Simulation summary

Compound  Symmetry  Method  Result
Ra2LiNaF6  Fm-3m  r2SCAN+rVV10  frequency of the lowest Γ-point optical mode 66 cm-1; top of the phonon spectrum at Γ with the LO–TO correction applied 482 cm-1; mean polar phonon frequency 122 cm-1
BaGeF6  R-3m  r2SCAN+rVV10  frequency of the lowest Γ-point optical mode -49 cm-1; top of the phonon spectrum at Γ with the LO–TO correction applied 659 cm-1
VYO4  I41/amd  r2SCAN+rVV10  frequency of the lowest Γ-point optical mode 82 cm-1; top of the phonon spectrum at Γ with the LO–TO correction applied 974 cm-1; mean polar phonon frequency 253 cm-1
LiF2  C2/m  r2SCAN+rVV10  frequency of the lowest Γ-point optical mode 63 cm-1; top of the phonon spectrum at Γ with the LO–TO correction applied 819 cm-1
AgSb2Se3Cl  P21/m  r2SCAN+rVV10  frequency of the lowest Γ-point optical mode 11 cm-1; top of the phonon spectrum at Γ with the LO–TO correction applied 221 cm-1
GeAs2Te4  R-3m  r2SCAN+rVV10  frequency of the lowest Γ-point optical mode -64 cm-1; top of the phonon spectrum at Γ with the LO–TO correction applied 197 cm-1
KNaLuF5  C2/m  r2SCAN+rVV10  frequency of the lowest Γ-point optical mode -35 cm-1; top of the phonon spectrum at Γ with the LO–TO correction applied 492 cm-1
CaCs2F4  I4/mmm  r2SCAN+rVV10  frequency of the lowest Γ-point optical mode 56 cm-1; top of the phonon spectrum at Γ with the LO–TO correction applied 463 cm-1
Li2Si5O11  Aem2  r2SCAN+rVV10  frequency of the lowest Γ-point optical mode 53 cm-1; top of the phonon spectrum at Γ with the LO–TO correction applied 1283 cm-1
AlNaS2  Pna21  r2SCAN+rVV10  frequency of the lowest Γ-point optical mode 74 cm-1; top of the phonon spectrum at Γ with the LO–TO correction applied 543 cm-1; mean polar phonon frequency 208 cm-1
Ti2O5C2N2  P-1  r2SCAN+D4  frequency of the lowest Γ-point optical mode 86 cm-1; top of the phonon spectrum at Γ with the LO–TO correction applied 2281 cm-1; total hyperbolic bandwidth 711 cm-1; wavenumber of the lowest infrared-active vibration 86 cm-1
ScZr2O5Br  P21/m  r2SCAN+D4  frequency of the lowest Γ-point optical mode 39 cm-1; top of the phonon spectrum at Γ with the LO–TO correction applied 732 cm-1; lowest principal value of static εr 8.31
Re2TlCsO8  R-3  r2SCAN+rVV10  frequency of the lowest Γ-point optical mode 3 cm-1; top of the phonon spectrum at Γ with the LO–TO correction applied 992 cm-1
Be2K2TeS4  Cccm  r2SCAN+rVV10  frequency of the lowest Γ-point optical mode 34 cm-1; top of the phonon spectrum at Γ with the LO–TO correction applied 598 cm-1
AuNaS  Cmcm  r2SCAN+rVV10  frequency of the lowest Γ-point optical mode 42 cm-1; top of the phonon spectrum at Γ with the LO–TO correction applied 358 cm-1
PtNa2Te2  Immm  r2SCAN+rVV10  frequency of the lowest Γ-point optical mode 39 cm-1; top of the phonon spectrum at Γ with the LO–TO correction applied 207 cm-1